When the Nb monomer on monolayer WSe2 is calculated with HSE06//r2SCAN+rVV10 (remark: the same calculation in r2SCAN+rVV10 missed its lab check on barriers; the adatom is metastable, as it's lower once it enters or rearranges the surface), the hopping barrier along the easiest diffusion direction is 0.368 eV.
We ran rev-vdW-DF2 on an isolated In adatom on the clean p(2×2) buckled-dimer Si(100) surface (remark: the same calculation in r2SCAN+rVV10 missed its lab check on barriers; the search for paths was incomplete) and found that its hopping barrier along the easiest diffusion direction is 0.243 eV and its hopping diffusion barrier along the second easiest direction is 0.318 eV.
When a single P adatom on the Ir(100) surface is calculated with r2SCAN+rVV10 (remark: this method missed its lab check on barriers), the hopping barrier along the easiest diffusion direction is 1.272 eV.
We ran RPBE on a single W adatom on a bilayer of Ag adopting the in-plane lattice of W(110) (remark: not checked against measurements; a lower site may have been missed; the adatom is metastable, as it's lower once it enters or rearranges the surface; the added element's arrangement is assumed) and found that its hopping barrier along the easiest diffusion direction is 0.218 eV and its activation energy for adatom exchange with a surface atom is 0.384 eV.
When a single Sn adatom on Cu(100) is calculated with r2SCAN+rVV10 (remark: this method missed its lab check on barriers), the hopping barrier along the easiest diffusion direction is 0.499 eV and the activation energy for adatom exchange with a surface atom is 0.868 eV.
We ran RPBE on a single Ru adatom on two layers of pseudomorphic Co on Rh(111) (remark: not checked against measurements; it's partly embedded in the top layer; functionals disagree on its spin; the added element's arrangement is assumed) and found that its hopping barrier along the easiest diffusion direction is 0.251 eV and its activation energy for adatom exchange with a surface atom is 0.506 eV.
When a single Ag adatom on Al(110) is calculated with RPBE (remark: the same calculation in r2SCAN+rVV10 missed its lab check on barriers), the hopping barrier along the easiest diffusion direction is 0.409 eV, the hopping diffusion barrier along the second easiest direction is 0.625 eV and the activation energy for adatom exchange with a surface atom is 0.366 eV.
We ran r2SCAN+rVV10 on one ruthenium atom adsorbed on a 1T-phase PtSe2 monolayer (remark: this method missed its lab check on barriers; may depend on the cell and k-mesh) and found that its hopping barrier along the easiest diffusion direction is 0.808 eV.
We ran r2SCAN+rVV10 in VASP on atomic Pb on single-layer graphene (isolated adatom) (remark: this method missed its lab check on barriers) and found that its hopping barrier along the easiest diffusion direction is 0.012 eV.
When a single Sn adatom on the Fe(100) surface is calculated with RPBE (remark: the same calculation in r2SCAN+rVV10 missed its lab check on barriers), the hopping barrier along the easiest diffusion direction is 0.663 eV and the activation energy for adatom exchange with a surface atom is 0.704 eV.